First-principles data

At the HSE06 on r2SCAN+rVV10 geometries level, polar orthorhombic (Pca21) ZrO2 with Mg on 3.12% of the cation sites and compensating vacancies on 1.56% of the O sites ((001)-oriented film at 0% epitaxial strain, biaxial, one Zr31MgO63 special quasirandom structure, uniform switching through the Pbcm phase, oxygen ions passing through the cation planes) shows a theoretical band gap (at the transition state) of 4.9 eV.

At the HSE06+rVV10 on r2SCAN+rVV10 geometries level, isolated zirconium atom on a free-standing hexagonal BN monolayer with a single nitrogen vacancy (remark: the same calculation in r2SCAN+rVV10 missed its lab check) shows an ETS − E_free atom for penetration through the sheet of -0.78 eV and an energy relative to an adatom on the pristine sheet at the transition state for passing through of 0.33 eV.

According to ωB97X-D3(BJ), the gas-phase ligand exchange Cu(iPr-amd) + AlH3 → CuH + AlH2(iPr-amd) (iPr-amd: N,N'-diisopropylacetamidinate) has a Cu-H distance (new bond, first product) of 1.49 Å, a Mayer's bond order for the new copper-hydrogen bond in the first-listed product of 1.02, a Hirshfeld partial charge on the Cu atom of the first product of 0.20 e, a new Al–N bond length in the second product of 1.93 Å, a Mayer bond index for the Al-N bond formed in the second product of 1.34 and a net charge on Al in the second product from Hirshfeld population analysis of 0.36 e.

At the r2SCAN+rVV10 level, rutile-type TiO2 with 1 Hf substituted for Ti per 8 formula units (P1 film, (101) orientation, epitaxially clamped to MoO2) (remark: not checked against measurements; for one orientation of the dopants) shows a strain-induced energy change ΔE from the zero-stress state of 67.9 meV per formula unit, an in-plane stress (σxx + σyy)/2 (tensile positive) of 8.8 GPa, a basal-parameter misfit strain imposed on the film plane (+ tensile, − compressive) of 4.92 % and an in-plane strain imposed via lattice parameter c (positive = tensile) of -6.90 %.

At the ωB97X-D3(BJ) level, the gas-phase ligand exchange HfF4 + BH3 → HfHF3 + BH2F shows a Hf-H distance (new bond, first product) of 1.85 Å, a Mayer's bond order for the new hafnium-hydrogen bond in the first-listed product of 0.97, a Hirshfeld partial charge on the Hf atom of the first product of 0.96 e, a new B–F bond length in the second product of 1.32 Å, a Mayer bond index for the B-F bond formed in the second product of 1.21 and a net charge on B in the second product from Hirshfeld population analysis of 0.26 e.

At the HSE06 level, F on O's site next to interstitial N in monoclinic HfO2 [P21/c] (in its lowest form at each charge) (remark: the pair may not be bound; the supercell may bias an open shell's anisotropy; not checked against measurements) shows a formation energy relative to the unstrained crystal at -1.5% hydrostatic volume strain, charge +3, Fermi energy at the valence band edge of 114 meV, a formation energy relative to the unstrained crystal at +1.5% hydrostatic volume strain, charge +3, Fermi energy at the valence band edge of -153 meV, an E_form(ε_biax = -2%) − E_form(ε_biax = 0), (001) plane, q = +3, EF = EV of 56 meV, an E_form(ε_biax = +2%) − E_form(ε_biax = 0), (001) plane, q = +3, EF = EV of -216 meV, a ΔEf (q = +3, EF = E_VBM) at -1% strain under uniaxial stress along [100] of -32 meV and a ΔEf (q = +3, EF = E_VBM) at +1% strain under uniaxial stress along [100] of 21 meV.

At the r²SCAN level, Al vacancy in Pt2Al3 [P-3m1] (remark: this method missed its lab check on diffusion in compounds) shows an effective defect formation energy in the stoichiometric compound at 300 °C of 1.72 eV.

According to RPBE, Cl at an Al site of the [1-10] Σ3 (112) symmetric tilt grain boundary in ordered L1_2 Al3Sc (area per solute atom of 1.64 nm²) (remark: not checked against measurements; the cut leaves faces that lie above the crystal's plain ones) has a Rice-Wang change in cleavage work per impurity atom (negative when embrittling), impurity at its minimum-energy site on either cleaved surface of -2.98 eV.

According to rev-vdW-DF2, the reaction RuO3(OH)* → RuO3* + OH* on Ru(10-11) (remark: this method puts whole depositions too far uphill; a bond is so stretched that an adsorbate may be little more than its pieces) has a surface reaction energy ΔE, each adsorbate in its own cell of -0.15 eV.

According to harmonic transition-state theory on r2SCAN+rVV10//rev-vdW-DF2, the reaction HF* → F* + H* on Ir(211) precovered with 14.6 F per nm² (1.09 nm² cell) (remark: the same calculation in rev-vdW-DF2 missed its lab check on clean surfaces' barriers; the layer rearranges into a higher form than its reference, and a lower one may exist; the layer has a lower arrangement that the search missed; only an estimate, as no saddle converged) has a log10 of the reverse reaction rate per site in s⁻¹ at unit coverages and 300 °C of 8.6.

According to RPBE, interstitial O at the Σ5 (210)[001] symmetric tilt grain boundary in fluorite NiSi2 (one solute atom per 1.30 nm²) (remark: not checked against measurements) has a ground-state-site segregation energy from an interstitial site in bulk NiSi2 (negative if energetically favourable) of -1.78 eV.

At the r2SCAN+rVV10 level, a free-standing (011) film of 12 cation layers cut from polar orthorhombic (Pca21) ZrO2 (polar axis c, with 1 × (F⁻ added on the positive face and O replaced by F on the negative face) per 38 Å² cell) (remark: not checked against measurements) shows a mean nearest-neighbor cation–anion distance in cation layer 1 from the polarization's positive face of 2.084 Å, a mean nearest-neighbor cation–anion distance in cation layer 2 from the polarization's positive face of 2.142 Å, a mean nearest-neighbor cation–anion distance in cation layer 3 from the polarization's positive face of 2.151 Å, a mean nearest-neighbor cation–anion distance in cation layer 4 from the polarization's positive face of 2.149 Å, a mean nearest-neighbor cation–anion distance in cation layer 5 from the polarization's positive face of 2.148 Å and a mean nearest-neighbor cation–anion distance in cation layer 6 from the polarization's positive face of 2.148 Å.